First-principles data

We ran r²SCAN+U on SrMn(BO3)2 in R-3 and found that its formation energy is -2.65 eV/atom.

When MgPtF6 in R-3 is calculated with DFT (r2SCAN), the formation energy is -2.42 eV/atom.